Computed values

With mBEEF, we obtain for TiWNi2Si4 (space group P2/m) a theoretical band gap Eg of 0.00 eV.